Simulation summary

[r2SCAN] LaPtSb [F-43m]: net magnetic moment μ = 0.00 μ_B/atom
[r2SCAN] monoclinic Cu2CrTe3 [C2/m, monoclinic]: net magnetic moment μ = 0.00 μ_B/atom